{"formula": "FeNi5(010)", "sg": "Cmmm, #65", "case": "20.8 Å thin film", "xc": "DFT-LDA", "remark": "doubtful: it includes the strain energy of another functional's geometry", "surface energy [J/m²]": 3.16}
{"formula": "ScTiO(110)", "sg": "P4/nmm, #129", "case": "6.6 Å thin film", "xc": "hybrid DFT (HSE06)", "remark": "doubtful: it includes the strain energy of another functional's geometry", "surface energy [J/m²]": 1.44}
{"formula": "Ge11C(100)", "sg": "C2, #5", "case": "12.2 Å thin film", "xc": "DFT (PBEsol)", "surface energy [J/m²]": 0.69}
{"formula": "Hf4Se", "sg": "I-42d", "case": "(100) surface, 16.5 Å film", "xc": "optB88-vdW", "remark": "doubtful: it includes the strain energy of another functional's geometry", "surface energy [J/m²]": 1.72}
{"formula": "YScInN3(010)", "sg": "Pmmn, #59", "case": "11.8 Å thin film", "xc": "PET-OMat-S (machine-learned potential)", "surface energy [J/m²]": 0.82}
{"formula": "Zr6Zn5In(001)", "sg": "Immm, #71", "case": "6.5 Å thin film", "xc": "r²SCAN+SOC", "remark": "doubtful: it includes the strain energy of another functional's geometry", "surface energy [J/m²]": 1.74}
{"formula": "Sr3Zn2Sn4(110)", "sg": "C2/m, #12", "case": "8.7 Å thin film", "xc": "PET-MAD-S 1.6 (machine-learned potential)", "surface energy [J/m²]": 0.64}
{"formula": "Ta4PtNi(101)", "sg": "P4/mcc, #124", "case": "5.9 Å thin film", "xc": "EAM (force field)", "surface energy [J/m²]": 2.16}
{"formula": "Y3C(010)", "sg": "Immm, #71", "case": "5.0 Å thin film", "xc": "r²SCAN+SOC", "remark": "doubtful: it includes the strain energy of another functional's geometry", "surface energy [J/m²]": 0.86}
{"formula": "FrZnBi", "sg": "P-6m2", "case": "(11-20) surface, 7.0 Å film", "xc": "DFT (PBEsol)", "surface energy [J/m²]": 0.28}
{"formula": "V2Pd5(001)", "sg": "C2/c, #15", "case": "3.5 Å thin film", "xc": "DFT (PBEsol)", "surface energy [J/m²]": 2.21}
{"formula": "In3GaNAs3(010)", "sg": "Cm, #8", "case": "4.0 Å thin film", "xc": "PET-OMat-S (machine-learned potential)", "surface energy [J/m²]": 0.30}
{"formula": "La6RhCo2", "sg": "P-31m", "case": "(10-10) surface, 12.1 Å film", "xc": "r²SCAN+rVV10", "surface energy [J/m²]": 1.06}
{"formula": "Cd4ZnS5", "sg": "R3m", "case": "(11-20) surface, 4.0 Å film", "xc": "r²SCAN+D4+SOC", "remark": "doubtful: it includes the strain energy of another functional's geometry", "surface energy [J/m²]": 0.46}
{"formula": "WRh5(010)", "sg": "Amm2, #38", "case": "6.8 Å thin film", "xc": "PET-MAD-S 1.6 (machine-learned potential)", "surface energy [J/m²]": 2.89}
{"formula": "Co2PtSi2(100)", "sg": "P4/mbm, #127", "case": "13.2 Å thin film", "xc": "DFT (PBEsol)", "remark": "doubtful: a missing or small moment may come from starting with too little spin, or none", "surface energy [J/m²]": 2.26}
{"formula": "Fe5NiAl6(010)", "sg": "Cmmm, #65", "case": "18.1 Å thin film", "xc": "PET-OMat-S (machine-learned potential)", "surface energy [J/m²]": 1.94}
{"formula": "MnRuNiGa(110)", "sg": "F-43m, #216", "case": "8.3 Å thin film", "xc": "mBEEF", "remark": "doubtful: it includes the strain energy of another functional's geometry", "surface energy [J/m²]": 1.92}
{"formula": "YGe3(100)", "sg": "Cmcm, #63", "case": "4.0 Å thin film", "xc": "hybrid DFT (HSE06)", "remark": "doubtful: it includes the strain energy of another functional's geometry", "surface energy [J/m²]": 0.94}
{"formula": "MoNiSi(100)", "sg": "Pnma, #62", "case": "8.9 Å thin film", "xc": "DFT (r2SCAN)", "surface energy [J/m²]": 3.02}
{"formula": "Rh2B", "sg": "Pnma", "case": "(010) surface, 3.8 Å film", "xc": "HISS+SOC", "remark": "doubtful: it includes the strain energy of another functional's geometry", "surface energy [J/m²]": 1.82}
{"formula": "Pd4BiAs3(010)", "sg": "Imm2, #44", "case": "18.0 Å thin film", "xc": "DFT (PBEsol)", "surface energy [J/m²]": 1.17}
{"formula": "Y5Bi4Se", "sg": "I4/m", "case": "(100) surface, 19.4 Å film", "xc": "DFT (PBEsol)", "surface energy [J/m²]": 0.81}
{"formula": "Ba2NbO4(001)", "sg": "I4/mmm, #139", "case": "6.6 Å thin film", "xc": "DFT (PBEsol)", "surface energy [J/m²]": 0.47}
{"formula": "copper sesquioxide (Cu2O3)", "sg": "Fdd2, #43", "case": "(110) surface plane, 7.5 Å thin film", "xc": "r²SCAN+rVV10", "surface energy [J/m²]": 1.50}
{"formula": "La2AgSi2(010)", "sg": "C2/m, #12", "case": "8.9 Å thin film", "xc": "DFT (r2SCAN)", "remark": "doubtful: it includes the strain energy of another functional's geometry", "surface energy [J/m²]": 1.27}
{"formula": "Bi2SSe2(001)", "sg": "Pnma, #62", "case": "11.2 Å thin film", "xc": "DFT (PBEsol)", "surface energy [J/m²]": 0.30}
{"formula": "AuAg4(10-11)", "sg": "R-3m, #166", "case": "7.4 Å thin film", "xc": "EAM (force field)", "surface energy [J/m²]": 1.06}
{"formula": "Fe4Ni3", "sg": "R3m", "case": "(11-20) surface, 4.9 Å film", "xc": "DFT (PBEsol)", "surface energy [J/m²]": 2.65}
{"formula": "SrMg2Y(110)", "sg": "P4/mmm, #123", "case": "5.6 Å thin film", "xc": "hybrid DFT (HSE06)", "remark": "doubtful: it includes the strain energy of another functional's geometry", "surface energy [J/m²]": 0.68}
{"formula": "Ti2Pt3Cu3(10-10)", "sg": "R32, #155", "case": "10.1 Å thin film", "xc": "PET-OMat-S (machine-learned potential)", "surface energy [J/m²]": 1.77}
{"formula": "half-Heusler HfRhAs(110)", "case": "12.7 Å thin film", "xc": "DFT-LDA", "remark": "doubtful: it includes the strain energy of another functional's geometry", "surface energy [J/m²]": 2.05}